{"compound": "hexagonal Zn3LuPAs2", "space_group": "P-6m2", "system": "+1% uniaxial strain along [0001]", "method": "PET-OMAD-S (machine-learned potential)", "energy relative to the unstrained structure [meV per atom]": 1.223, "uniaxial tensile stress (negative in compression) [GPa]": 1.563}
{"compound": "CoNiSi4", "space_group": "R-3m", "system": "+1.5% uniaxial strain along [0001]", "method": "PBE", "average transverse strain [%]": -0.332}